Task: estimate the BEEF-vdW on rescaled rev-vdW-DF2 geometries result for a single Zn-for-Ti substitution 0.6 Å deep in the Si/Ti-terminated C54-TiSi2(131) slab (c > b > a cell setting) (remark: the same calculation in rev-vdW-DF2 missed its lab check on pure metals).
Answer: substitution energy (Zn taken from solid Zn, Ti returned to solid Ti) 2.26 eV and segregation energy (from the like site 4.6 Å deep, negative if this site is favored) -0.89 eV

Q: What does rev-vdW-DF2 give for the Mo(111) slab with a single S-for-Mo substitution at 5.2 Å depth (remark: this method missed its lab check on pure metals)?
A: The substitution energy (S taken from gaseous H2S minus H2, Mo returned to solid Mo) is 1.26 eV.

Q: What does r²SCAN+rVV10 on rescaled rev-vdW-DF2 geometries give for Ga substituting for one Ni atom 1.7 Å beneath the (100) surface of ferromagnetic Ni (remark: the same calculation in rev-vdW-DF2 missed its lab check on pure metals)?
A: The substitution energy (Ga taken from gaseous GaH3 minus 3/2 H2, Ni returned to ferromagnetic solid Ni) is -2.44 eV and the segregation energy (from the like site 5.2 Å deep, negative if this site is favored) is 0.11 eV.

Task: estimate the r²SCAN+rVV10 on rescaled rev-vdW-DF2 geometries result for As in place of one Ta atom 0.9 Å below the N-terminated ε-TaN(10-11) surface (As relaxes off the site) (remark: the same calculation in rev-vdW-DF2 missed its lab check on pure metals; metastable, as a structure with a displaced host atom lies lower).
Answer: substitution energy (As taken from gaseous AsH3 minus 3/2 H2, Ta returned to solid Ta) 1.88 eV and segregation energy (from the like site 3.3 Å deep, negative if this site is favored) -2.26 eV